{"compound": "La3MnAlS7", "space_group": "P63", "method": "r2SCAN", "La-site V_zz [×10²¹ V/m²]": 10.7, "La quadrupolar asymmetry parameter η_Q": 0.78, "magnitude of the La quadrupole coupling constant [MHz]": 53.2, "La NQR frequency ν_NQR (highest line) [MHz]": 10.7, "Mn-site V_zz [×10²¹ V/m²]": -0.53, "Mn quadrupolar asymmetry parameter η_Q": 0.00}
{"compound": "W2MoTe2S4", "space_group": "P3m1", "method": "r2SCAN+rVV10 shifted to the HSE06 gap", "refractive index in the long-wavelength limit": 3.69, "high-frequency dielectric constant ε_∞": 13.6, "real refractive index (589 nm)": 4.33, "long-wavelength Δn": 0.948, "double refraction for 589 nm light": 1.402, "direct absorption onset at α = 1 μm⁻¹ [eV]": 1.19}
{"compound": "apatite-type Ca5V3O12Cl", "method": "r2SCAN", "m_e* (∥ ab) [m_0]": 18, "m_e* along c [m_0]": 8.2}
{"compound": "C12H12Cl4CuN2", "space_group": "No. 2", "method": "r2SCAN+rVV10", "density of states effective mass for electrons [m_0]": 6.2, "effective density of states at the conduction band edge at 300 K [cm^-3]": 3.8e+20, "energy of the next same-spin conduction band above the lowest conduction band [eV]": 0.00, "m_dh* [m_0]": 16, "effective density of states in the valence band at 300 K [cm^-3]": 1.6e+21, "energy offset ΔE to the next same-spin valence band [eV]": 0.66}
{"compound": "Ba2Au2HgH6", "space_group": "C2/m", "method": "r2SCAN", "Au–H nearest-neighbor distance [angstrom]": 1.66, "Ba–H nearest-neighbor distance [angstrom]": 2.75, "Hg–H nearest-neighbor distance [angstrom]": 2.78}
{"compound": "Ca3Sb2F", "space_group": "Pnma", "method": "r2SCAN+rVV10", "Ca–F nearest-neighbor distance [angstrom]": 2.32, "Ca–Sb nearest-neighbor distance [angstrom]": 3.10}
{"compound": "Au6ZnBi", "space_group": "No. 123", "method": "r2SCAN", "real relative permittivity (n² − k²) at 633 nm": -17, "imaginary permittivity ε″ at 633 nm": 17}
{"compound": "Cs3NaNp2S6", "space_group": "C2/m", "method": "r2SCAN+rVV10", "net magnetization [μB per atom]": 0.0}
{"compound": "Bi7O6F9", "space_group": "No. 39", "method": "r2SCAN", "enthalpy of formation [eV/atom]": -2.0}
{"compound": "Ni5InSe", "space_group": "P4/mmm", "method": "r2SCAN", "In-site V_zz [×10²¹ V/m²]": -2.48, "In quadrupolar asymmetry parameter η_Q": 0.00, "magnitude of the In quadrupole coupling constant [MHz]": 46.2, "In NQR frequency ν_NQR (highest line) [MHz]": 7.70, "Se-site V_zz [×10²¹ V/m²]": 5.04, "Se quadrupolar asymmetry parameter η_Q": 0.00}
{"compound": "CaCrO(PO4)", "space_group": "No. 15", "method": "r2SCAN+U", "hydrostatic pressure coefficient of the energy gap [meV/GPa]": 17.4, "computed bandgap volume deformation potential α_V [eV]": -2.18, "computed derivative of the smallest direct gap with respect to ln V [eV]": -1.90, "normalized volume derivative of the magnetic moment, (V/M)(dM/dV)": 0.14, "bulk modulus B [GPa]": 125}
{"compound": "ScPt2", "space_group": "No. 141", "method": "r2SCAN", "ε″ (interband, 0.5 eV)": 36, "ε″ (interband, 0.75 eV)": 20, "ε″ (interband, 1 eV)": 22, "ε″ (interband, 1.25 eV)": 24, "ε″ (interband, 1.5 eV)": 25, "ε″ (interband, 2 eV)": 23}
{"compound": "RbNaInCl3", "space_group": "No. 11", "method": "r2SCAN+rVV10", "splitting of the top two valence bands [eV]": 0.17}
{"compound": "Tl2MnGeCl6", "space_group": "No. 148", "method": "r2SCAN+U+rVV10", "largest magnetic moment from the spin density integrated over an atomic sphere [Bohr magnetons]": 4.44}
{"compound": "Ba3Zn2Sb4", "space_group": "C2/m", "method": "r2SCAN+rVV10", "bulk modulus B_0 [GPa]": 38}
{"compound": "NbPt5Cu", "space_group": "No. 123", "method": "r2SCAN", "magnitude of the Cu quadrupole coupling constant [MHz]": 4.90, "Cu NQR frequency ν_NQR (highest line) [MHz]": 2.45}
{"compound": "Cs2TiO2S", "space_group": "No. 63", "method": "r2SCAN", "m_e* along c [m_0]": 0.80, "effective electron mass in the b direction [m_0]": 1.7, "electron effective mass along a [m_0]": 1.7}
{"compound": "Mg3TcH7", "space_group": "No. 194", "method": "r2SCAN", "cell volume per atom [Å³/atom]": 10}
{"compound": "MgTiNiIr", "space_group": "F-43m", "method": "r2SCAN", "magnetization [T]": 0.11, "spin polarization P at the Fermi energy [%]": -19}
{"compound": "K2SrTh2Mo6O24", "space_group": "No. 2", "method": "r2SCAN", "electron mass 7° off the a-axis [m_0]": 8.9, "electron effective mass at 14° from the b axis [m_0]": 28}
{"compound": "LiCoBO3", "space_group": "No. 2", "method": "HSE06", "magnitude of the largest Co magnetic moment within atomic spheres [Bohr magnetons]": 2.54}
{"compound": "HfZnGe", "space_group": "I4/mmm", "method": "r2SCAN", "magnitude of the Zn quadrupole coupling constant [MHz]": 8.03, "Zn NQR frequency ν_NQR (highest line) [MHz]": 2.37, "Ge-site V_zz [×10²¹ V/m²]": 4.29, "Ge quadrupolar asymmetry parameter η_Q": 0.00, "magnitude of the Ge quadrupole coupling constant [MHz]": 20.3, "Ge NQR frequency ν_NQR (highest line) [MHz]": 3.38}
{"compound": "TiW2Ir9", "space_group": "No. 123", "method": "r2SCAN", "remark": "metallic, and in good metals electrons carry most of the heat", "K/μ": 1.53, "longitudinal sound velocity [km/s]": 5.67, "transverse acoustic velocity [km/s]": 3.35, "v_m [km/s]": 3.71, "θ_D [K]": 454, "κ_L,min [W/(m K)]": 1.2}
{"compound": "CsTiAt3", "space_group": "No. 194", "method": "r2SCAN+rVV10 shifted to the HSE06 gap", "refractive index in the long-wavelength limit": 2.08, "high-frequency dielectric constant ε_∞": 4.33, "real refractive index (589 nm)": 2.17, "long-wavelength Δn": 0.053, "double refraction for 589 nm light": 0.067, "direct absorption onset at α = 1 μm⁻¹ [eV]": 2.53}